DFT results

In experiments on GaNbNi2 (Fm-3m), a = 5.958 Å (Cu2MnAl type). Within PBE+D3, full-Heusler GaNbNi2 is found to have a lattice constant a of 5.921 Å.
When TlBiS2 (R-3m) is measured, the band gap is 0.4 eV. thallium bismuth disulfide [R-3m, rhombohedral] (cell and ions relaxed in r2SCAN+rVV10) was studied in r²SCANh, where its computed least direct gap equals 1.00 eV.